Simulation summary

indium trichloride (space group #12) by r2SCAN+rVV10 → formation energy per atom -1.46 eV per atom [lab value: formation enthalpy = -128.4 kcal/mol (298 K)]
wurtzite AlSb (space group P63mc), at 600 K by r2SCAN+rVV10 → force from third-order IFCs as % of that from second-order IFCs at classical thermal displacements 24, Γ_4ph as a percentage of Γ_total for heat-carrying phonons 34, percent of lattice heat conduction due to interband phonon tunneling 0.00
HfV2O6 (space group C2/m) by r2SCAN+U → Hf RMS displacement per axis at 298 K 0.076 Å, V RMS displacement per axis at 298 K 0.067 Å, O RMS displacement per axis at 298 K 0.094 Å
Sr3Ge2B6O16 (space group P-1), holes by r2SCAN+SOC (remark: The holes are so heavy that they may hop rather than move in bands, which the calculation assumes) → thermoelectric power at room temperature and a carrier density of 1e+18 cm⁻³ 746 μV K⁻¹, thermoelectric power at room temperature and a carrier density of 1e+19 cm⁻³ 548 μV K⁻¹, thermoelectric power at room temperature and a carrier density of 1e+20 cm⁻³ 350 μV K⁻¹, thermoelectric power at room temperature and a carrier density of 1e+21 cm⁻³ 156 μV K⁻¹